Simulation summary

| Crystal | Symmetry | Case | Theory | Remark | Result | measured |
|---|---|---|---|---|---|---|
| baddeleyite (zirconia) | - | gold interstitial | r²SCAN with HSE06 band edges | a lower state may be missing; spin-orbit coupling matters here, and is left out; less sure for a partly filled d or f shell; the carriers may be the host's own; the host's gap may be too narrow | transition level above valence band (+1/-1) 3.60 eV; transition level below conduction band (+1/-1) 1.61 eV | - |
| monoclinic hafnium oxide | P21/c, no. 14 | tungsten interstitial | r²SCAN with HSE06 band edges | a lower state may be missing; spin-orbit coupling matters here, and is left out; less sure for a partly filled d or f shell; the host's gap may be too narrow | transition level above valence band (+2/+1) 3.74 eV; transition level below conduction band (+2/+1) 1.95 eV; transition level above valence band (+1/0) 4.32 eV; transition level below conduction band (+1/0) 1.37 eV | - |
| quartz (silica) | P3221, no. 154 | palladium-on-silicon substitution, total magnetic moment 1 μB for q = -1 and 0 μB for q = -2, metastable configuration at q = -2 | DD-r²SCAN | a lower state was found | transition level above valence band (-1/-2) 6.72 eV; transition level below conduction band (-1/-2) 3.86 eV | - |
| alpha-gallium oxide | - | sulfur-on-oxygen substitution | r²SCAN with HSE06 band edges | an unsure finite-size correction; the host's gap may be too narrow | transition level above valence band (+6/+5) 1.10 eV; transition level below conduction band (+6/+5) 3.54 eV | - |
| a vacancy of Se in free-standing monolayer WSe2 (2H) under 2% biaxial tension | - | - | rev-vdW-DF2 | such values missed their lab check | transition level above valence band (0/-1) 1.46 eV; transition level below conduction band (0/-1) -0.09 eV; transition level relative to the vacuum level (0/-1) -3.95 eV | - |
| β-silicon nitride | - | selenium-on-nitrogen substitution, Wyckoff position 2c, coordinated by 3 Si at an average distance of 1.73 Å | r²SCAN with HSE06 band edges | the host's gap may be too narrow; this method missed its lab check | transition level above valence band (+2/+1) 0.53 eV; transition level below conduction band (+2/+1) 5.24 eV; transition level above valence band (+1/-1) 3.79 eV; transition level below conduction band (+1/-1) 1.97 eV | - |
| α-alumina | R-3c, no. 167 | copper-on-aluminum substitution, lowest-energy structure taken separately for each charge | DD-r²SCAN | not checked against measurements | transition level above valence band (0/-1) 3.52 eV; pressure coefficient of the transition level's height above the valence band (0/-1) 20 meV/GPa; pressure coefficient of the transition level's depth below the conduction band (0/-1) 30 meV/GPa | - |
| cubic aluminum arsenide | - | germanium-on-aluminum substitution, lowest-energy structure taken separately for each charge | hybrid DFT (HSE06) | not checked against measurements | transition level above valence band (+1/0) 1.85 eV; pressure coefficient of the transition level's height above the valence band (+1/0) 32 meV/GPa; pressure coefficient of the transition level's depth below the conduction band (+1/0) -54 meV/GPa | - |
| 4H-silicon carbide | - | lithium-on-silicon substitution, Wyckoff 2a site, 4-fold coordinated by C, mean neighbour distance 1.88 Å | hybrid DFT (HSE06) | a charge may not be stable; the host's gap may be too narrow | transition level above valence band (-2/-3) 2.04 eV; transition level below conduction band (-2/-3) 1.10 eV | - |
| Sb adatom on free-standing monolayer 2H-WS2 | - | - | rev-vdW-DF2 | such values missed their lab check | transition level above valence band (+1/0) 0.43 eV; transition level below conduction band (+1/0) 1.44 eV; transition level relative to the vacuum level (+1/0) -5.50 eV; transition level above valence band (0/-1) 1.76 eV; transition level below conduction band (0/-1) 0.11 eV; transition level relative to the vacuum level (0/-1) -4.17 eV | - |
| wurtzite cadmium sulfide | P63mc, no. 186 | oxygen interstitial | r²SCAN+rVV10 with HSE06 band edges | a lower state may be missing; a charge may not be stable | transition level above valence band (0/-2) 2.11 eV; transition level below conduction band (0/-2) 0.12 eV | - |
| 2H-aluminum nitride | - | carbon interstitial, total magnetic moment 0 μB for q = +2 and 1 μB for q = +1, metastable configuration at q = +2 | hybrid DFT (HSE06) | - | transition level above valence band (+2/+1) 2.11 eV; transition level below conduction band (+2/+1) 3.49 eV | - |
| zinc-blende ZnSe | F-43m | Al on Zn's site | HSE06 + a hydrogenic model with r²SCAN's band mass | the host's gap may be too narrow; this method missed its lab check | transition level above valence band (+1/0) 2.40 eV; transition level below conduction band (+1/0) 0.02 eV | ZnSe (F-43m): defect level below the conduction band 26.3 meV, or 0.0263 eV (for Al, shallow donor), defect level below the conduction band 0.0263 eV (for Al, donor) |
| Sn-site S in free-standing 1T-SnS2 single layer | - | - | hybrid DFT (HSE06) | a charge is only barely stable; such values missed their lab check | transition level above valence band (0/-1) 2.44 eV; transition level below conduction band (0/-1) 0.09 eV; transition level relative to the vacuum level (0/-1) -5.01 eV; transition level above valence band (-1/-2) 2.78 eV; transition level below conduction band (-1/-2) -0.25 eV; transition level relative to the vacuum level (-1/-2) -4.67 eV | - |
| MgAl2O4 spinel | Fd-3m | As on Al's site | DD-RSH-CAM | a charge may not be stable; the host's gap may be too wide | transition level above valence band (-2/-3) 7.99 eV; transition level below conduction band (-2/-3) 1.24 eV; transition level above valence band (-3/-4) 8.05 eV; transition level below conduction band (-3/-4) 1.18 eV | - |
| P_Se substitutional impurity in unsupported 2D penta-PdSe2 | - | - | rev-vdW-DF2 | such values missed their lab check | transition level above valence band (+1/0) -0.06 eV; transition level below conduction band (+1/0) 1.45 eV; transition level relative to the vacuum level (+1/0) -5.65 eV; transition level above valence band (0/-1) 1.06 eV; transition level below conduction band (0/-1) 0.33 eV; transition level relative to the vacuum level (0/-1) -4.54 eV | - |
| Zn at the Ge site of monolayer GeSe in its puckered, phosphorene-type phase (free-standing) | - | - | dielectric-dependent range-separated hybrid r²SCAN | the defect holds the carrier little better than the perfect sheet does; an unsure charge correction; such values missed their lab check | transition level above valence band (-1/-2) 2.28 eV; transition level below conduction band (-1/-2) 0.37 eV; transition level relative to the vacuum level (-1/-2) -3.23 eV | - |
| S-site B in free-standing 1T-HfS2 single layer | - | - | rev-vdW-DF2 | depends on the cell's size; one charge is never the lowest in HSE06 (negative U); such values missed their lab check | transition level above valence band (0/-1) 1.77 eV; transition level below conduction band (0/-1) -0.55 eV; transition level relative to the vacuum level (0/-1) -4.75 eV | - |
| zinc-blende SiGe | - | silicon vacancy defect adjacent to a phosphorus-on-germanium substitution, chemically ordered alloy, most stable configuration at every charge state | DFT (r2SCAN) | the spin is unsure; not checked against measurements | transition level above valence band (0/-1) 0.29 eV; pressure coefficient of the transition level's height above the valence band (0/-1) -3 meV/GPa; pressure coefficient of the transition level's depth below the conduction band (0/-1) -15 meV/GPa | - |
| wurtzite beryllium oxide | - | titanium-on-beryllium substitution | hybrid DFT (HSE06) | less sure for a partly filled d or f shell; the host's gap may be too narrow; this method missed its lab check | transition level above valence band (+2/+1) 3.27 eV; transition level below conduction band (+2/+1) 6.29 eV; transition level above valence band (+1/0) 5.41 eV; transition level below conduction band (+1/0) 4.16 eV; transition level above valence band (0/-1) 8.24 eV; transition level below conduction band (0/-1) 1.32 eV | - |
| rutile TiO2 | P42/mnm | W on Ti's site | DD-RSH-CAM | spin-orbit coupling matters here, and is left out; less sure for a partly filled d or f shell | transition level above valence band (+2/+1) 3.21 eV; transition level below conduction band (+2/+1) 0.87 eV; transition level above valence band (+1/0) 3.70 eV; transition level below conduction band (+1/0) 0.38 eV | - |
| cubic gallium phosphide | - | titanium interstitial | hybrid DFT (HSE06) | a lower state may be missing; less sure for a partly filled d or f shell; a charge may not be stable; this method missed its lab check | transition level above valence band (+3/+2) 0.10 eV; transition level below conduction band (+3/+2) 2.16 eV | - |
| h-boron nitride | - | phosphorus-on-nitrogen substitution | hybrid DFT (HSE06) | the host's gap may be too narrow | transition level above valence band (+1/0) 0.49 eV; transition level below conduction band (+1/0) 5.02 eV; transition level above valence band (0/-1) 4.91 eV; transition level below conduction band (0/-1) 0.61 eV | - |
| alpha-germanium | - | substitutional copper atom | DD-RSH-CAM + a hydrogenic model with r²SCAN's band mass | an unsure finite-size correction; spin-orbit coupling matters here, and is left out; less sure for a partly filled d or f shell; this method missed its lab check | transition level above valence band (0/-1) 0.01 eV; transition level below conduction band (0/-1) 0.70 eV | Ge (Fd-3m): defect level above the valence band 0.041 eV (for Cu, acceptor), defect level below the conduction band 0.26 eV (for Cu, acceptor) |